| crystal | symmetry | theory | result |
|---|---|---|---|
| Sc₅Mg₄Au | P4/mmm | r2SCAN meta-GGA | mean Bader charge (Sc) 1.08 e; mean Bader charge (Mg) -0.76 e; mean Bader charge (Au) -2.36 e |
| ordered W₁.₅Mo₁.₅B₂ | Amm2 | r2SCAN meta-GGA | mean Bader charge (W) 0.53 e; mean Bader charge (Mo) 0.74 e; mean Bader charge (B) -0.95 e |
| RbAcPdO3 | C2/m | r2SCAN meta-GGA | mean Bader charge (Rb) 0.82 e; mean Bader charge (Pd) 0.73 e; mean Bader charge (Ac) 2.22 e; mean Bader charge (O) -1.26 e |
| Na₅PaS₅ | C2/m | r2SCAN meta-GGA | mean Bader charge (Na) 0.86 e; mean Bader charge (Pa) 2.38 e; mean Bader charge (S) -1.33 e |
| strontium iron molybdenum oxide | P2₁/c | r²SCAN+U | mean Bader charge (Sr) 1.63 e; mean Bader charge (Fe) 1.91 e; mean Bader charge (Mo) 2.65 e; mean Bader charge (O) -1.30 e |
| Ba₂Pd₄AlSn | P3̄m1 | r2SCAN meta-GGA | mean Bader charge (Ba) 1.28 e; mean Bader charge (Pd) -0.98 e; mean Bader charge (Al) 1.19 e; mean Bader charge (Sn) 0.18 e |
| AgIBr₄ | C2/c | r²SCAN+rVV10 | mean Bader charge (Ag) 0.51 e; mean Bader charge (I) 0.81 e; mean Bader charge (Br) -0.33 e |
| KHgP3O9 | P212121 | r2SCAN meta-GGA | mean Bader charge (K) 0.90 e; mean Bader charge (Hg) 1.30 e; mean Bader charge (P) 3.85 e; mean Bader charge (O) -1.53 e |
| ZrNb₂Ru₅B₂ | Cmmm | r2SCAN meta-GGA | mean Bader charge (Zr) 1.70 e; mean Bader charge (Nb) 1.31 e; mean Bader charge (Ru) -0.73 e; mean Bader charge (B) -0.32 e |
| Ba2YTaO6 | Fm-3m | r2SCAN meta-GGA | mean Bader charge (Ba) 1.59 e; mean Bader charge (Y) 2.21 e; mean Bader charge (Ta) 3.00 e; mean Bader charge (O) -1.40 e |
| SrSb2 | P21/m | r²SCAN+rVV10 | mean Bader charge (Sr) 1.38 e; mean Bader charge (Sb) -0.69 e |
| HgIn₄As₄Se | R3m | r²SCAN+rVV10 | mean Bader charge (Hg) 0.33 e; mean Bader charge (In) 0.86 e; mean Bader charge (As) -0.79 e; mean Bader charge (Se) -0.61 e |
| Li₂SrP₂O₇ | R32 | r2SCAN meta-GGA | mean Bader charge (Li) 0.91 e; mean Bader charge (Sr) 1.71 e; mean Bader charge (P) 3.89 e; mean Bader charge (O) -1.62 e |
| Ba₂Pt₃Ga | Pmm2 | r2SCAN meta-GGA | mean Bader charge (Ba) 1.32 e; mean Bader charge (Pt) -0.99 e; mean Bader charge (Ga) 0.31 e |
| Ca₃CoAl₄O₁₀ | Pca2₁ | r²SCAN+U | mean Bader charge (Ca) 1.62 e; mean Bader charge (Co) 1.29 e; mean Bader charge (Al) 2.56 e; mean Bader charge (O) -1.64 e |
| Y₅S₇ | C2/m | r2SCAN meta-GGA | mean Bader charge (Y) 1.98 e; mean Bader charge (S) -1.42 e |
| Zn₃TeSe₂ | Cc | r²SCAN+rVV10 | mean Bader charge (Zn) 0.75 e; mean Bader charge (Te) -0.60 e; mean Bader charge (Se) -0.83 e |
| Ca₂Pt₂Ge | C2/c | r2SCAN meta-GGA | mean Bader charge (Ca) 1.40 e; mean Bader charge (Pt) -1.31 e; mean Bader charge (Ge) -0.17 e |
| Ca₂Rh₅AlB₂ | P4/mbm | r2SCAN meta-GGA | mean Bader charge (Ca) 1.30 e; mean Bader charge (Rh) -0.80 e; mean Bader charge (Al) 1.59 e; mean Bader charge (B) -0.09 e |
| LaPtCuGa₂ | P4/nmm | r2SCAN meta-GGA | mean Bader charge (La) 1.57 e; mean Bader charge (Pt) -0.95 e; mean Bader charge (Cu) -0.64 e; mean Bader charge (Ga) 0.02 e |
| C₁₄H₁₄Cl₂CuN₂O | P2₁ | r²SCAN+rVV10 | mean Bader charge (N) -1.31 e; mean Bader charge (H) 0.15 e; mean Bader charge (Cu) 1.10 e; mean Bader charge (C) 0.14 e; mean Bader charge (O) -1.22 e; mean Bader charge (Cl) -0.66 e |
| MnCoNiGe | F-43m | r2SCAN meta-GGA | mean Bader charge (Mn) 0.66 e; mean Bader charge (Co) -0.14 e; mean Bader charge (Ni) -0.35 e; mean Bader charge (Ge) -0.17 e |
| Mg₂HfPd₃ | Cmmm | r2SCAN meta-GGA | mean Bader charge (Mg) 1.58 e; mean Bader charge (Hf) 1.72 e; mean Bader charge (Pd) -1.62 e |
| ZrPtSn | P6₃mc | r2SCAN meta-GGA | mean Bader charge (Zr) 1.66 e; mean Bader charge (Pt) -1.71 e; mean Bader charge (Sn) 0.05 e |
| Sc₄Ta₂C₃S₃ | C2/c | r2SCAN meta-GGA | mean Bader charge (Sc) 1.69 e; mean Bader charge (Ta) 1.80 e; mean Bader charge (C) -2.09 e; mean Bader charge (S) -1.37 e |
| LaAtBr | Cmcm | r²SCAN+rVV10 | mean Bader charge (La) 1.40 e; mean Bader charge (At) -0.62 e; mean Bader charge (Br) -0.78 e |
| CaIn₇ | Fm3̄m | r2SCAN meta-GGA | mean Bader charge (Ca) 1.30 e; mean Bader charge (In) -0.19 e |
| NiRuPt₂ | Pmmm | r2SCAN meta-GGA | mean Bader charge (Ni) 0.37 e; mean Bader charge (Ru) 0.38 e; mean Bader charge (Pt) -0.38 e |
| MgAgIn₂ | R3̄m | r2SCAN meta-GGA | mean Bader charge (Mg) 1.39 e; mean Bader charge (Ag) -0.25 e; mean Bader charge (In) -0.57 e |
| Zr₃InC | Cmcm | r2SCAN meta-GGA | mean Bader charge (Zr) 1.30 e; mean Bader charge (In) -1.61 e; mean Bader charge (C) -2.30 e |
| Li₂TcBr₆ | R3̄ | r²SCAN+rVV10 | mean Bader charge (Li) 0.90 e; mean Bader charge (Tc) 1.43 e; mean Bader charge (Br) -0.54 e |
| La₅Ag₂Au | I4/mcm | r2SCAN meta-GGA | mean Bader charge (La) 0.98 e; mean Bader charge (Ag) -1.39 e; mean Bader charge (Au) -2.13 e |